Simulation summary

Formula; Space group; Method; Mass density [g/cm3]; Decomposition energy (negative if stable) [meV atom⁻¹]; Electronic DOS g(E_F) [per eV per atom]
bismuth tantalum niobium oxide Bi4Ta6Nb12O13; P4/mmm, No. 123; DFT (PBEsol); 9.98; 65; 0.50